1. clean Au(111), ordered monolayer of the thiol C11H22S (R-SH → RS* + ½ H2, R = undec-10-enyl): optB88-vdW on rev-vdW-DF2 geometries (remark: this kind of calculation missed its lab check; without the metal adatoms that real thiolates bind; without the herringbone reconstruction) packing density with the lowest energy per molecule (out of 3.92, 4.58 and 5.49) 4.58 molecules/nm²
2. clean Ti(0001), ordered monolayer of the phosphonic acid C12H27O3P (R-PO(OH)2 → RPO3H* + ½ H2, R = dodecyl): r2SCAN+rVV10 on rev-vdW-DF2 geometries (remark: this kind of calculation missed its lab check; r2SCAN+rVV10's magnetism here may be an artefact; at one density or more, without spin, though the layer may be magnetic; at one density or more, a packing that reacted further is lower, so the layer may not last) packing density with the lowest energy per molecule (out of 3.37, 3.85 and 4.49) 4.49 molecules/nm²
3. bare Re(0001), ordered monolayer of the phosphonic acid C6H7O3P (R-PO(OH)2 → RPO3H* + ½ H2, R = phenyl): BEEF-vdW on rev-vdW-DF2 geometries (remark: this kind of calculation missed its lab check) packing density with the lowest energy per molecule (out of 3.81, 4.36 and 5.08) 3.81 molecules/nm²
4. clean Ag(111), ordered monolayer of the carboxylic acid C11H5F17O2 (R-COOH → RCOO* + ½ H2, R = 1H,1H,2H,2H-perfluorodecyl): BEEF-vdW on rev-vdW-DF2 geometries (remark: this kind of calculation missed its lab check) packing density with the lowest energy per molecule (out of 2.32, 2.78 and 3.47) 3.47 molecules/nm²
5. bare Ta(110), ordered monolayer of the carboxylic acid C3H6O2 (R-COOH → RCOO* + ½ H2, R = ethyl): r2SCAN+rVV10 on rev-vdW-DF2 geometries (remark: this kind of calculation missed its lab check; at one density or more, a carboxylate has bent over, and binds through its carbon too) packing density with the lowest energy per molecule (out of 3.72, 4.35 and 5.21) 3.72 molecules/nm²
6. bare θ-TaN(0001), Ta termination, ordered monolayer of the amine C6H7N (R-NH2 → RNH2*, R = phenyl): optB88-vdW on rev-vdW-DF2 geometries (remark: this kind of calculation missed its lab check; at one density or more, a ring has leant over, and binds through its carbons) packing density with the lowest energy per molecule (out of 3.36, 3.84 and 4.48) 3.36 molecules/nm²
7. clean alpha-Al2O3 (1-102), ordered monolayer of the alcohol C10H5F17O (R-OH → RO* + H*, R = 1H,1H,2H,2H-perfluorodecyl, H* on a surface anion): rev-vdW-DF2 (remark: this kind of calculation missed its lab check) packing density with the lowest energy per molecule (out of 2.05, 2.74 and 3.08) 2.05 molecules/nm²
8. Ge(111):H (1 H per topmost Ge), ordered monolayer of the alkyne C20H38 (Ge-H* + R-C≡CH → Ge-CH=CHR*, R = octadecyl): optB88-vdW on rev-vdW-DF2 geometries (remark: this kind of calculation missed its lab check) packing density with the lowest energy per molecule (out of 3.61 and 4.81) 4.81 molecules/nm²
9. clean Rh(111), ordered monolayer of the carboxylic acid C12H24O3 (R-COOH → RCOO* + ½ H2, R = 11-hydroxyundecyl): r2SCAN+rVV10 on rev-vdW-DF2 geometries (remark: this kind of calculation missed its lab check) packing density with the lowest energy per molecule (out of 4.02, 4.6 and 5.36) 4.02 molecules/nm²
10. bare NiAl(110), ordered monolayer of the phosphonic acid C6H7O3P (R-PO(OH)2 → RPO3* + H2, R = phenyl): optB88-vdW on rev-vdW-DF2 geometries (remark: this kind of calculation missed its lab check; at one density or more, the molecules pull a cation off the surface, and may etch it) packing density with the lowest energy per molecule (out of 3.46 and 4.33) 3.46 molecules/nm²
11. clean Al(111), ordered monolayer of the alkyne C8H6 (R-C≡CH → RCC* + ½ H2, R = phenyl): rev-vdW-DF2 (remark: this kind of calculation missed its lab check) packing density with the lowest energy per molecule (out of 3.63, 4.15 and 4.84) 4.15 molecules/nm²
12. clean Co(0001), ordered monolayer of the amine C10H6F17N (R-NH2 → RNH2*, R = 1H,1H,2H,2H-perfluorodecyl): BEEF-vdW on rev-vdW-DF2 geometries (remark: this kind of calculation missed its lab check) packing density with the lowest energy per molecule (out of 2.72, 3.17 and 3.81) 2.72 molecules/nm²
13. bare AlN(10-10), ordered monolayer of the thiol C11H22S (R-SH → RS* + H*, R = undec-10-enyl, H* on a surface anion): optB88-vdW on rev-vdW-DF2 geometries (remark: this kind of calculation missed its lab check) packing density with the lowest energy per molecule (out of 2.59, 3.24 and 4.32) 3.24 molecules/nm²
14. clean Pt(111), ordered monolayer of the alkyne C10H18 (R-C≡CH → RCC* + ½ H2, R = octyl): BEEF-vdW on rev-vdW-DF2 geometries (remark: this kind of calculation missed its lab check) packing density with the lowest energy per molecule (out of 3.75, 4.28 and 5) 3.75 molecules/nm²
15. clean Mo(110), ordered monolayer of the phosphonic acid C6H2F5O3P (R-PO(OH)2 → RPO3H* + ½ H2, R = pentafluorophenyl): r2SCAN+rVV10 on rev-vdW-DF2 geometries (remark: this kind of calculation missed its lab check) packing density with the lowest energy per molecule (out of 2.86, 3.58 and 4.09) 4.09 molecules/nm²
16. bare tetragonal SrTiO3(001), SrO-ended, ordered monolayer of the phosphonic acid C6H7O3P (R-PO(OH)2 → RPO3H* + H*, R = phenyl, H* on a surface anion): r2SCAN+rVV10 on rev-vdW-DF2 geometries (remark: this kind of calculation missed its lab check; at one density or more, protons moved, so the layer isn't quite the equation's product; at one density or more, includes a rearrangement of the surface) packing density with the lowest energy per molecule (out of 2.2, 3.3 and 4.95) 2.20 molecules/nm²